First-principles data

We ran DFT-PBEsol on W diffusion along the Σ19 (116)[1-10] symmetric tilt grain boundary in bcc Mo (remark: the same calculation in r2SCAN missed its lab check) and found that its segregation energy from its most stable site in bulk Mo (negative if bound) is 0.00 eV.